First-principles data

formula, symmetry, case, theory, remark, result
cadmium polonide, No. 216, "(1 1 0) facet, film 14.2 angstroms in thickness", r2SCAN+D3(BJ), doubtful: it includes the strain energy of another functional's geometry, surface energy 0.30 J/m2
BiO4Ru, No. 63, -, DFT-LDA, doubtful: it includes the strain energy of another functional's geometry, formation energy -1.42 eV/atom
Co2Si2Zr, No. 139, -, AM05, -, density of states within about 0.4 eV of the Fermi level 0.596 states/eV per atom
zirconium disulfide, No. 227, "(0 0 1) facet, film 7.7 angstroms in thickness", r2SCAN+SOC, -, electron affinity 5.08 eV